Task: estimate the DFT-r2SCAN result for monoclinic Cr<sub>2</sub>SnSi<sub>3</sub> [C2, No. 5] (remark: doubtful: the cell and its end members may not have kept one structure).
Answer: alloy formation enthalpy from the Fddd parent compounds CrSi<sub>2</sub> and CrSn<sub>2</sub> 309.9 meV atom⁻¹